## Ta2CrCo3 (R-3m), Ni substituting for Co, 1 in 12
HISS results
DOS near EF (about ±0.4 eV): 0.476 states/eV per atom

## TiRhCu (Cmcm)
DFT-PBEsol results
DOS near EF (about ±0.4 eV): 0.727 states/eV per atom

## PdPt₃Si₄ (Pm)
AM05 results
DOS near EF (about ±0.4 eV): 0.261 states/eV per atom

## Cd₄Se₅Sn (C2/m)
HISS results
DOS near EF (about ±0.4 eV): 0.062 states/eV per atom